Computed values

Im-3m Ta(110) on P63/mmc BN(0001) was studied in r²SCAN+rVV10 (remark: this method failed a lab check: work of separation), where its work of separation equals 0.472 J/m².
P6/mmm NbAu2(10-10) on P4/ncc Sr3SiO5(110), fit 2 was studied in r²SCAN+rVV10 (remark: this method failed a lab check: work of separation), where its work of separation equals 1.81 J/m².
Within r²SCAN+rVV10, cubic DyNiSb(100) on top of tetragonal Sr2TiO4(001) is found to have a work of separation of 1.21 J/m², a shortest distance across of 1.77 Å and an interface dipole of 2.10 eV.
Within r²SCAN+rVV10, hexagonal TaB2(10-11) on top of trigonal Sb2Te(0001) is found to have a work of separation of 0.835 J/m², a shortest distance across of 2.34 Å and a contact potential of 0.142 eV.
Within r²SCAN+rVV10, tetragonal GeO2(100) on top of trigonal BaZnO2(10-10), fit 2 is found to have a work of separation of 0.920 J/m², a shortest distance across of 1.80 Å and an interface dipole of 0.921 eV.
orthorhombic GeS(100) on top of cubic LiF(100) was studied in r²SCAN+rVV10, where its work of separation equals 0.300 J/m², its shortest distance across equals 2.97 Å and its interface dipole equals 0.205 eV.
Within r²SCAN+rVV10, hexagonal NbSi2(10-10) on top of orthorhombic CaBr2(110) (remark: this method failed a lab check: work of separation) is found to have a work of separation of 0.649 J/m².
Within r²SCAN+rVV10, I-4 ZnGa2Se4(100) on Fd-3m Ge(100) is found to have a work of separation of 1.02 J/m², a shortest distance across of 2.38 Å and an interface dipole of 1.06 eV.
Within r²SCAN+rVV10, cubic Ta3Al2C(110) on top of tetragonal TiAl3(101) is found to have a work of separation of 3.62 J/m², a shortest distance across of 2.46 Å and a contact potential of -0.384 eV.
Within r²SCAN+rVV10, cubic Ag(100) on top of cubic GaN(100) (remark: this method failed a lab check: work of separation) is found to have a work of separation of 2.25 J/m².
hexagonal C(0001) on top of rhombohedral IrF3(0001) was studied in r²SCAN+rVV10 (remark: this method failed a lab check: work of separation), where its work of separation equals 0.503 J/m².
orthorhombic PdSi(101) on top of cubic PbTe(100) was studied in r²SCAN+rVV10 (remark: this method failed a lab check: work of separation), where its work of separation equals 1.02 J/m².